With PBEsol, we obtain for CoAl (space group P213, No. 198) ((111) plane strained biaxially by +4.5%) (remark: doubtful) a strain-induced change in total energy of 40.77 meV per atom.
With revPBE, we obtain for Sc2In2GaN5 (space group R3m, No. 160) ((0001) plane strained biaxially by +1%) a harmonic average of the effective mass of holes over crystal directions of 0.464 mₑ.
Calculations on V2GeO4F2 (space group Pnma, No. 62) with HSEsol yield a maximum spin magnetic moment on a single atom of 1.524 Bohr magnetons.
Calculations on YAgOS (space group I-4m2, No. 119) with PBE yield a V/N of 18 Å3/atom.
Calculations on Ga6AsN5 (space group P31m, No. 157) (+1.6% (0001) biaxial strain, out-of-plane dimension fixed) with HSE06@PBE yield a calculated band gap of 1.6 eV.
Calculations on LaAgO3 (space group Pm-3m) (at 5 GPa) with rSCAN yield a mean density of states in a window of roughly ±0.2 eV centred on EF of 0.164 states/eV per atom.
Calculations on In4Se3S (space group P3m1, No. 156) ((0001) plane strained biaxially by +2%) with GW (G0W0@PBE) yield a calculated band gap of 0.5 eV.
With LDA, we obtain for PbSiC2 (space group P3m1, No. 156) a c13 of 52.16 GPa, a c33 of 404.6 GPa and a c44 of 93.56 GPa.
Calculations on SrPd2BiP (space group I4mm, No. 107) with PBEsol yield a mean density of states in a window of roughly ±0.2 eV centred on EF of 0.427 states/eV per atom.
Calculations on BiSbTe3 (space group P2/m, No. 10) (uniaxial strain ∥ [010]: +3%) with vdW-DF-cx yield a V/N of 34 Å3/atom.
Calculations on In2Ga2AlAs5 (space group R3m) (-1% uniaxial strain along [1-100]) with PET-MAD-S 1.6 (machine-learned potential) yield a V/N of 25 Å3/atom.
With PBEsol, we obtain for GeSiN2O (space group Cc) (-1.5% biaxial strain in the (010) plane) a maximum first-shell bond length around silicon of 1.730 Å and a (010) out-of-plane strain of 0.704 %.
With PBE, we obtain for Sc4In2AlN7 (space group R3m, No. 160) (uniaxial strain ∥ [0001]: -0.75%) a unit cell dimension a of 3.208 Å, a length of lattice vector c of 54.11 Å, a ρ of 5.522 g/cm^3, an average nearest-neighbour interatomic distance of 2.233 Å, a shortest Al–neighbor distance in the first coordination shell of 2.148 Å and a maximum first-shell bond length around aluminum of 2.166 Å.
Calculations on I (space group Fmmm, No. 69) with PBEsol+D3 yield a mean density of states in a window of roughly ±0.4 eV centred on EF of 0.501 states/eV per atom and a maximum zone-centre phonon frequency ω_max of the modelled cell of 156.7 cm^-1.
Calculations on Cd2HgTe3 (space group I-4m2, No. 119) (-2.4% (001) biaxial strain, out-of-plane dimension fixed) with PBEsol yield a strain-induced change in total energy of 12.45 meV per atom and a mean in-plane normal stress in the tension-positive convention of -2.417 GPa.
Calculations on InLiP2O6 (space group C2, No. 5) with LDA yield a calculated band gap of 1.7 eV.